DFT results

lithium iron(III) pyrophosphate (P21, No. 4), -3% strain applied along the [001] axis | DFT-PBE (remark: not the ground state; doubtful) | average electron effective mass 7.47 m0
tetradymite-type Sb2SeTe2 (R-3m, No. 166) | MACE-MPA-0+D3(BJ) (machine-learned potential) | softest optical mode frequency at q = 0 (negative if unstable) 53.38 1/cm
ordered Sn0.5Ge0.5Se2 (P-3m1, No. 164) | PBE+D3 | D(E) averaged from about 0.4 eV below to about 0.4 eV above EF 0.286 states/eV per atom
Ga2Ca5As6 (Pbam, No. 55), (100) plane strained biaxially by -1.2% | PBE0 | calculated Eg 1.5 eV
InSc2N3 (P-3m1, No. 164) | DFT-PBEsol | bulk modulus B0 202 GPa
ordered W0.75Mo0.25Se2 (Pmm2, No. 25) | GFN1-xTB (tight binding) | calculated Eg 1.2 eV
Pb4AuPd (I422, No. 97), (001) plane strained biaxially by +2.4% | DFT-PBE | V/N 26 Å³/atom
MgGeZn2O4 (Cm, No. 8) | DFT (LDA) | average electron effective mass 0.66 m0